Calculated properties

At the level of a mean-field microkinetic model on rev-vdW-DF2 (worse than guessing on published processes), the Co/Si-terminated CoSi2(110) surface dosed with Co(acac)2 and then SiH3N(CH3)2 during thermal ALD of CoSi2 (doses: 10 Pa for 2 s then 100 Pa for 10 s, with 5 s purges, acac: acetylacetonate) (remark: this model missed its lab check; the model has no sink for the precursor's carbon, so any that stays limits growth; saturation is unsure, as dense layers rebuild the surface; no growth of CoSi2, with solid C favoured; that may be false, as this functional puts deposition too far uphill) shows a net growth per cycle of cobalt at a deposition temperature of 100 °C of 0.00 atoms/nm², a net growth per cycle of silicon at a deposition temperature of 100 °C of 0.00 atoms/nm², a net growth per cycle of cobalt at a deposition temperature of 200 °C of 0.00 atoms/nm², a net growth per cycle of silicon at a deposition temperature of 200 °C of 0.00 atoms/nm², a net growth per cycle of cobalt at a deposition temperature of 300 °C of 0.00 atoms/nm² and a net growth per cycle of silicon at a deposition temperature of 300 °C of 0.00 atoms/nm². According to a mean-field microkinetic model on r²SCAN+rVV10//rev-vdW-DF2 (worse than guessing on published processes), Co growth on Co(0001) by thermal ALD with Co(iPr-amd)2 and O2 pulses, in that order (doses: 10 Pa for 2 s then 100 Pa for 10 s, with 5 s purges, iPr-amd: N,N'-diisopropylacetamidinate) (remark: this model missed its lab check; the growth of metal is probably false, as such processes give oxides; the precursor already loosens a ligand as it lands; the model has no sink for the precursor's carbon, so any that stays limits growth; the precursor may be bound too weakly, as this method favours another spin; saturation is unsure, as dense layers rebuild the surface; self-limited growth, with solid Co3O4 favoured) has a net growth per cycle of cobalt at a deposition temperature of 300 °C of 1.1 atoms/nm².